Simulation summary

| Compound | System | Theory | Remark | Result |
|---|---|---|---|---|
| H₃PO₄-mediated Si–O bond scission in the SiO₂ model cluster SiF₃-OSi(OH)₃ in water | 4 extra explicit H2O, [etchant] = 1 M, associative pathway | r²SCAN-D4/SMD//B3LYP-D4 | this method missed its lab check; the vibrations don't confirm a saddle | ΔG‡(25 °C, largest rise from reactants or any earlier minimum) 36.2 kJ mol⁻¹; log₁₀(k_TST/s⁻¹) per bond (25 °C, [etchant] = 1 M) 6.5 |
| aq. H₂O₂ oxidation of Si(GeH₃)(OH)₂-GeH₃ (Si-Ge bond, SiGe cluster model) | alternative to the lowest reaction path found, via single-step oxidation, 2 extra explicit waters, c(etchant) = 1 mol/L | LC-ωPBE-D3(BJ)/SMD//B3LYP-D4 | this method missed its lab check; ωB97M-V's barriers for Ge and SiGe are far above those from measured etch rates | ΔG‡(25 °C, largest rise from reactants or any earlier minimum) 129.3 kJ mol⁻¹ |
| Si–N bond rupture upon HF attack on the silicon nitride model compound Si(OH)₃-NHSi(NH₂)₃ in aqueous media | 3 extra explicit H2O, [etchant] = 1 M, associative pathway | ωB97M-V/SMD//B3LYP-D4 | this method missed its lab check; ωB97M-V's Si-N barriers are far below those from measured etch rates | ΔG‡(25 °C, largest rise from reactants or any earlier minimum) 45.1 kJ mol⁻¹; log₁₀(k_TST/s⁻¹) per bond (25 °C, [etchant] = 1 M) 4.9; log10 of the dilute-limit bimolecular TST rate constant per bond in M⁻¹ s⁻¹ at 25 °C 7.5 |
| the aqueous oxidation of the In-As bond of In(OH)2(H2O)-AsH2 (a cluster model of InAs) by H2O2 | 1 further explicit water, etchant at 1 mol/L, multistep oxidation | ωB97M-V/SMD//B3LYP-D4 | this method missed its lab check; probably too high, as this functional overestimates saddles with a long O-O bond; the metal has fewer neighbors than in many solids, so may react far more easily than its film; the metal may hold too few waters; ωB97M-V's barriers on metals are below measured ones | ΔG‡(25 °C, largest rise from reactants or any earlier minimum) 120.3 kJ mol⁻¹; log₁₀(k_TST/s⁻¹) per bond (25 °C, [etchant] = 1 M) -8.3 |